DFT results

RPBE on rescaled rev-vdW-DF2 geometries run on subsurface S interstitial at the Si-terminated NiSi₂(111) surface, 2.0 S nm⁻², minimum-energy site for 2.58 Å ≤ depth ≤ 5.16 Å (remark: the same calculation in rev-vdW-DF2 missed its lab check on pure metals; a whole plane shifted sideways, so it may depend on the slab's size) finished: absorption energy (S taken from gaseous H2S minus H2, negative if exothermic) = 3.67 eV, energy relative to S on the surface = 4.22 eV
rev-vdW-DF2 run on subsurface interstitial S under the Al/Ru-terminated RuAl(110) surface, 1.3 S atoms/nm², most stable site up to 2.15 Å deep (remark: this method missed its lab check on pure metals; metastable, as a structure with a displaced host atom lies over 1 eV lower) finished: absorption energy (S taken from gaseous H2S minus H2, negative if exothermic) = 2.82 eV, energy relative to S on the surface = 5.07 eV
RPBE on rescaled rev-vdW-DF2 geometries run on subsurface interstitial H under the Rh(111) surface, 1.8 H atoms/nm², most stable site 2.15 to 4.3 Å deep finished: absorption energy (H taken from gaseous ½ H2, negative if exothermic) = 0.42 eV
rev-vdW-DF2 run on S in a subsurface interstitial site below the Si-terminated (021) surface of C49-TiSi₂, axes a < c < b, 1.2 S atoms/nm², most stable site 2.37 to 4.73 Å deep (remark: this method missed its lab check on pure metals; the real surface would probably be partly covered by its own adatoms; metastable, as a structure with a displaced host atom lies over 1 eV lower) finished: absorption energy (S taken from gaseous H2S minus H2, negative if exothermic) = 4.32 eV, energy relative to S on the surface = 6.32 eV
rev-vdW-DF2 run on C at a subsurface interstitial site of the Si/Ti-terminated Ti₅Si₃(0001) surface, 2.1 C nm⁻², minimum-energy site for 2.15 Å ≤ depth ≤ 4.3 Å (remark: this method missed its lab check on pure metals) finished: absorption energy (C taken from gaseous CH4 minus 2 H2, negative if exothermic) = -1.25 eV, energy relative to C on the surface = -2.07 eV
RPBE on rescaled rev-vdW-DF2 geometries run on boron interstitial in the subsurface region of Ru(10-10), 1.4 B nm⁻², minimum-energy site for 2.15 Å ≤ depth ≤ 4.3 Å (remark: the same calculation in rev-vdW-DF2 missed its lab check on pure metals) finished: absorption energy (B taken from gaseous BH3 minus 3/2 H2, negative if exothermic) = 0.06 eV, energy relative to B on the surface = 1.16 eV
BEEF-vdW on rescaled rev-vdW-DF2 geometries run on subsurface B interstitial at the Sc-terminated ScSi(010) surface, lattice axes ordered c < a < b, 1.7 B/nm², most favourable site in the top 2.15 Å (remark: the same calculation in rev-vdW-DF2 missed its lab check on pure metals; run without spin, though it may be magnetic; metastable, as a structure with a displaced host atom lies over 1 eV lower) finished: absorption energy (B taken from gaseous BH3 minus 3/2 H2, negative if exothermic) = 0.87 eV, energy relative to B on the surface = 0.11 eV
RPBE on rescaled rev-vdW-DF2 geometries run on sulfur interstitial in the subsurface region of Ta(110), 1.6 sulfur atoms per nm², in the most stable of the sites lying up to 2.15 Å under the surface (remark: the same calculation in rev-vdW-DF2 missed its lab check on pure metals; a host atom moved far off its site) finished: absorption energy (S taken from gaseous H2S minus H2, negative if exothermic) = 0.14 eV, energy relative to S on the surface = 3.15 eV
rev-vdW-DF2 run on S at a subsurface interstitial site of the Co/Si-terminated CoSi₂(110) surface, 1.2 S nm⁻², minimum-energy site for 2.15 Å ≤ depth ≤ 4.3 Å (remark: this method missed its lab check on pure metals; a host atom moved far off its site) finished: absorption energy (S taken from gaseous H2S minus H2, negative if exothermic) = 3.26 eV, energy relative to S on the surface = 4.60 eV
rev-vdW-DF2 run on subsurface F interstitial in N-terminated ε-TaN(10-11), 1.2 F nm⁻², minimum-energy site for 2.15 Å ≤ depth ≤ 4.3 Å (remark: this method missed its lab check on pure metals) finished: absorption energy (F taken from gaseous HF minus ½ H2, negative if exothermic) = 1.45 eV, energy relative to F on the surface = 3.86 eV